NiPt<sub>2</sub> (100) surface [I4/mmm], film thickness 5.4 Å by r²SCAN => vacuum work function 5.13 eV
Ag<sub>5</sub>CaMg [I-4m2] by PET-OMat-S (machine-learned potential) => lowest q = 0 optical phonon frequency ν<sub>opt</sub> (minus sign if imaginary) 53.33 1/cm
HfScZn<sub>2</sub> [Fm-3m] by PET-OMAD-S (machine-learned potential) => bulk modulus B<sub>0</sub> 96 GPa
CaInLa<sub>2</sub>O [P4/mmm], neutral In on the La site (In<sub>La</sub>), calculated in a cell of 30 atoms by HSE => DOS near E<sub>F</sub> (about ±0.4 eV) 0.411 states/eV per atom